DFT results

* outward diffusion of F at the Si-terminated C49-TiSi2(021) surface, axes a < c < b, 1.2 F atoms/nm², from its most stable site up to 2.37 Å deep to that on the surface: r2SCAN+rVV10 + harmonic transition-state theory on rescaled rev-vdW-DF2 geometries and vibrations (remark: not checked against measurements; the real surface would probably be partly covered by its own adatoms; a host atom moved far off its site; metastable, as a structure with a displaced host atom lies lower) rate constant at 200 °C expressed as log₁₀(k/s⁻¹) 9.4, rate constant at 300 °C expressed as log₁₀(k/s⁻¹) 10.0, rate constant at 400 °C expressed as log₁₀(k/s⁻¹) 10.4
* GeS2 in the amorphous state, reaction S-S + H2O → S-OH + H-S of one molecule with one S-S bond, at a representative 2.06 Å bond whose attacked S binds 1 S and 1 Ge and whose leaving S binds 1 S and 1 Ge at 102° to the bond: transition-state theory on r2SCAN+rVV10 (remark: not checked against measurements; a learned potential made the glass; may be several orders of magnitude too high; the highest of 2 saddles; no tunnelling or back reaction) common logarithm of the rate constant in s⁻¹ at T = 25 °C, given a molecule neighboring the bond -36.0, log10 of the reaction rate per bond in s⁻¹ at 25 °C, in equilibrium with the gas at 1 bar -38.3
* oxygen ingress at the Si/Ti-terminated (0001) face of Ti5Si3, weakest-bound of 2 O adatoms per supercell (4.2 atoms/nm²), from its preferred subsurface site in the top 2.15 Å to its preferred site 2.15 to 4.3 Å below the surface, others still adsorbed: r2SCAN+rVV10 + harmonic transition-state theory on rescaled rev-vdW-DF2 geometries and vibrations (remark: not checked against measurements; the slab may have a lower magnetic state) rate constant at 200 °C expressed as log₁₀(k/s⁻¹) -11.5, rate constant at 300 °C expressed as log₁₀(k/s⁻¹) -7.2, rate constant at 400 °C expressed as log₁₀(k/s⁻¹) -4.2
* N migration toward the Al/Ru-terminated (110) face of RuAl from just beneath it, least tightly bound of 4 adsorbed N per cell (5.3 per nm²), returning to its most stable surface site from its most stable site up to 2.15 Å below, with the others kept on the surface: r2SCAN+rVV10 + harmonic transition-state theory on rescaled rev-vdW-DF2 geometries and vibrations (remark: not checked against measurements; the slab may have a lower magnetic state) rate constant at 200 °C expressed as log₁₀(k/s⁻¹) 7.2, rate constant at 300 °C expressed as log₁₀(k/s⁻¹) 8.2, rate constant at 400 °C expressed as log₁₀(k/s⁻¹) 8.9
* out-diffusion of fluorine at the Al-terminated (001) surface of θ-CuAl2, F areal density 1.4 nm⁻², from the energetically preferred site 2.15–5 Å below the surface to that in the top 2.15 Å: r2SCAN+rVV10 + harmonic transition-state theory on rescaled rev-vdW-DF2 geometries and vibrations (remark: not checked against measurements) rate constant at 200 °C expressed as log₁₀(k/s⁻¹) 5.5, rate constant at 300 °C expressed as log₁₀(k/s⁻¹) 6.8, rate constant at 400 °C expressed as log₁₀(k/s⁻¹) 7.6
* outward C transport at the MnP-type RhSi(011) surface terminated by Si, b<a<c, 1.3 C/nm², from the preferred site 2.15–4.3 Å below the surface up to the preferred site no deeper than 2.15 Å: RPBE + harmonic transition-state theory on rescaled rev-vdW-DF2 geometries and vibrations (remark: not checked against measurements; a whole plane shifted sideways, so it may depend on the slab's size) rate constant at 200 °C expressed as log₁₀(k/s⁻¹) 1.6, rate constant at 300 °C expressed as log₁₀(k/s⁻¹) 3.7, rate constant at 400 °C expressed as log₁₀(k/s⁻¹) 5.1
* outward H diffusion at stepped Ir(211), most weakly bound H of a 15.1 atoms/nm² adlayer (11 per cell), others left on the surface, from its most stable site ≤2.15 Å deep to the most stable surface site, no tunneling: rev-vdW-DF2 + harmonic transition-state theory (remark: not checked against measurements; a lower route may have been missed; almost no barrier, so only a formal rate) rate constant at 200 °C expressed as log₁₀(k/s⁻¹) 12.5, rate constant at 300 °C expressed as log₁₀(k/s⁻¹) 12.6, rate constant at 400 °C expressed as log₁₀(k/s⁻¹) 12.7
* amorphous SiO_x (x = 1.5) in a supercell of composition Si44O66, reaction Si-O + NH3 → Si-NH2 + H-O of one molecule with one Si-O bond, attack on Si bonded to 4 O, cleaving one typical 1.63 Å bond to O that bridges 2 Si at 156°: transition-state theory on r2SCAN+rVV10 (remark: not checked against measurements; the glass is a bond-switching model; may be several orders of magnitude too high; no tunnelling or back reaction) common logarithm of the rate constant in s⁻¹ at T = 25 °C, given a molecule neighboring the bond -22.7, log10 of the reaction rate per bond in s⁻¹ at 25 °C, in equilibrium with the gas at 1 bar -24.4
* migration of the S atom from a deeper site toward the Si-terminated (011) surface of PtSi, cell axes with b < a < c, 1.3 S/nm², from the most stable site within the top 2.37 Å out to the most stable site on the surface: rev-vdW-DF2 + harmonic transition-state theory (remark: not checked against measurements; a host atom moved far off its site; metastable, as a structure with a displaced host atom lies lower; the saddle leads to a state with a displaced host atom) rate constant at 200 °C expressed as log₁₀(k/s⁻¹) 12.5, rate constant at 300 °C expressed as log₁₀(k/s⁻¹) 12.6, rate constant at 400 °C expressed as log₁₀(k/s⁻¹) 12.6
* diffusion of P toward the bulk at the stepped Rh(211) surface, 1.4 P·nm⁻², most stable surface site → most stable 2.15–4.3 Å subsurface site: rev-vdW-DF2 + harmonic transition-state theory (remark: not checked against measurements; a lower route may have been missed) rate constant at 200 °C expressed as log₁₀(k/s⁻¹) -31.4, rate constant at 300 °C expressed as log₁₀(k/s⁻¹) -23.8, rate constant at 400 °C expressed as log₁₀(k/s⁻¹) -18.4
* N penetration into Mo(100), N at 1.3 at./nm², from its strongest binding site on the surface to its strongest within 2.15 Å below it: BEEF-vdW + harmonic transition-state theory on rescaled rev-vdW-DF2 geometries and vibrations (remark: the same calculation in rev-vdW-DF2 missed its lab check; run without spin, though it may be magnetic) rate constant at 200 °C expressed as log₁₀(k/s⁻¹) -28.5, rate constant at 300 °C expressed as log₁₀(k/s⁻¹) -21.3, rate constant at 400 °C expressed as log₁₀(k/s⁻¹) -16.2
* inward diffusion of B at the Al-terminated Al3Ti(110) surface, 1.4 B atoms/nm², from its most stable site up to 2.15 Å deep to that 2.15 to 5 Å deep: r2SCAN+rVV10 + harmonic transition-state theory on rescaled rev-vdW-DF2 geometries and vibrations (remark: not checked against measurements) rate constant at 200 °C expressed as log₁₀(k/s⁻¹) -3.0, rate constant at 300 °C expressed as log₁₀(k/s⁻¹) -0.2, rate constant at 400 °C expressed as log₁₀(k/s⁻¹) 1.8